First-principles data

Q: What does r2SCAN give for C on O's site next to Sn on Hf's site in monoclinic HfO2 (P21/c) (charge +2, on the O site with 3 Hf at 2.04 to 2.14 Å)?
A: The Bader partial charge q on one oxygen atom lying 2.0 Å from the defect center is -1.24 e, the Bader partial charge q on one oxygen atom lying 2.2 Å from the defect center is -1.27 e, the Bader partial charge q on one oxygen atom lying 2.4 Å from the defect center is -1.34 e, the partial charge q from Bader analysis of one O atom 2.5 Å away from the defect center, the lower in signed value of 2 types there is -1.33 e, the O QTAIM charge (single atom, 2.5 Å from the defect centre, higher-valued of 2 site types there) is -1.24 e and the Bader partial charge q on one hafnium atom lying 2.8 Å from the defect center is 2.58 e.